Calculated properties

m-ZrO2(-111), clean surface, reaction Zr(hfac)* + Hhfac(g) → Zr(hfac)2* + H* (on O) at a top Zr atom (originally bonded to 6 O), 1.33 nm² surface cell by rev-vdW-DF2//r2SCAN+rVV10 (remark: not checked against measurements; a state may be metastable) → reaction energy of the ligand's uptake -1.92 eV
SiF4 on pristine rutile-type TiO2(110), molecular adsorption, coverage 0.87 nm⁻² by HSE06-D3//r2SCAN+rVV10 (remark: not checked against measurements; depends on the slab's thickness; at best metastable, as a reacted form is lower in r2SCAN+rVV10) → ΔE_ads (negative means binding) -0.66 eV
methylated amorphous SiO2 (a model of SiOCH), with 2.8 Si-CH3 and 1.4 OH per nm², reaction OH* + nPrCOOH → C4H7O2* + H2O (nPrCOOH = butanoic acid), 1.45 nm² cell by optB88-vdW//r2SCAN+rVV10 (remark: r2SCAN+rVV10 missed its lab check on barriers; one patch of a glass that a learned potential made; the slab may have a lower form) → barrier height measured from the adsorbed state 0.87 eV, ΔE_TS (vs. separated reactants) -0.26 eV
ZnO, N_i, total magnetization (μB): 1 for q = +2, 2 for q = +1, metastable minimum for q = +2 by DD-r2SCAN + one-dimensional multiphonon theory with HSE06 coupling (remark: one charge is never the lowest (negative U); from an extrapolated curve; other routes probably dominate; such values missed their lab check badly, and real capture can be far faster) → direct MPE electron capture cross section at 300 K (initial charge +2) 1.6e-20 cm²